Simulation summary

Formula, Symmetry, System, Method, Remark, Result, observed
hexagonal Br₂Sn(0001) slab, P6₃/m, film 8.8 angstroms in thickness, DFT (PBEsol), -, calculated E_g (direct) 2.802 eV, bulk Br2Sn (Pnma): band gap 3.4 eV
cubic AgBC₄N₄, P-43m, -, TPSS, doubtful, hole effective mass (harmonic mean over directions) 5.109 m0, -
hexagonal ordered Ta₀.₇₅Nb₀.₂₅Zn₃, P-6m2, -, HSE06 hybrid DFT, -, enthalpy of formation 0.0 eV atom⁻¹, -
CdI2-type S₂Si, P-3m1, "Se_Si defect, site fraction 1/9", HSE06+D3(BJ), -, calculated widest band gap in the vicinity of the Fermi level 2.062 eV; calculated electronic gap between occupied and empty levels 2.062 eV, -